Computed values

## diffusion of the pair of substitutional Cu and a vacancy on Al sites along the Σ5 (310)[001] symmetric tilt grain boundary in CsCl-type RhAl
RPBE results
remark: not checked against measurements
energy of the defect at the boundary minus that of the same defect in bulk RhAl: -0.23 eV